Computed values

Q: What does DFT (r2SCAN) give for Hg1 In4 Se3 (space group No. 13)?
A: The theoretical Eg is 0.00 eV.